## BiIn₃Sb₂Te₉ [Cm], freestanding sheet, 2-layer
HSE06+D3(BJ) results
remark: doubtful
ionization potential (IP): 5.43 eV

## Al₅P₄As [Cm], (010) surface, slab thickness = 5.8 Å
PBEsol results
ionization potential (IP): 5.55 eV